Computed values

Compound  Space group  Case  Theory  Result
diamond cubic Si  -  Au substitutional neighboring a N substitutional, charge -1, spin 1/2, about Cs symmetry, nucleus: Si with 4 Si at 2.31 to 2.36 Å, 3.83 Å from the atom with the most spin, mean of 2 alike  HSE  integrated spin magnetization in the atom's Voronoi volume 0.018 electrons; local s-channel spin population (PAW-sphere projection) 0.002 electrons; p contribution to the site's PAW-sphere spin magnetisation 0.007 electrons
4H-SiC  P63mc  Mg on Si's site next to interstitial H, 4H polytype, charge 0, spin 1/2, on the quasi-cubic site of Si, about C1 symmetry, nucleus: Si with 4 C at 1.85 to 1.89 Å, 1.85 Å from the atom with the most spin, the lower in isotropic coupling's size of 2 such  HSE  integrated spin magnetization in the atom's Voronoi volume 0.000 electrons; local s-channel spin population (PAW-sphere projection) -0.003 electrons; p contribution to the site's PAW-sphere spin magnetisation -0.007 electrons; d contribution to the site's PAW-sphere spin magnetisation 0.008 electrons